At the r2SCAN meta-GGA level, the hexagonal YZnAl(10-12) surface (P6_3/mmc) (ZnAl termination above 2 Y) shows a work function of 3.45 eV.
At the r2SCAN meta-GGA level, the orthorhombic CuPtPSe2(001) surface (Cmc2_1) (P termination above Cu) shows a work function of 5.15 eV.